Calculated properties

With r²SCAN, we obtain for MgSn2Sb2 (R-3m) a formation energy from the elements of -0.11 eV/atom.

Calculations on HfRhCoGa (F-43m) with PBEsol (remark: without LO-TO splitting) yield a highest-frequency Γ mode without LO–TO splitting of 194 1/cm.

With SevenNet-0 (machine-learned potential), we obtain for Hf3ZrNi4Ga2Sb2 (C2) (-2.4% uniaxial strain along [001]) a volume per atom of 18.0 Å³/atom.

Calculations on La2Ir4GaGe3 (P-4m2) with PBEsol yield a formation energy from the elements of -0.79 eV/atom.

With DSH+SOC, we obtain for Pb4SSe2Te (R-3m) (R3m order with 40% unlike pairs) a calculated band gap of 0.15 eV.

With PBEsol, we obtain for CaHfPb2O6 (P4mm) a calculated band gap of 1.05 eV.

With r2SCAN+D3(BJ), we obtain for Mg8SeTe7 (Fmm2) (-0.75% biaxial strain in the (100) plane) an electron effective mass of 0.23 m_e.

With r²SCAN, we obtain for SrNiP6 (C2/m) a volume per atom of 20.0 Å³/atom.